Simulation summary

| crystal | method | remark | defect formation energy in the neutral charge state, with chemical potentials set by hcp Re and bcc Mo [eV] |
|---|---|---|---|
| substitutional Re at the Mo site in a freestanding 2H-MoS2 monolayer under a tensile biaxial strain of 2% | r²SCAN+rVV10 | depends on the cell's size; not checked against measurements | 1.79 |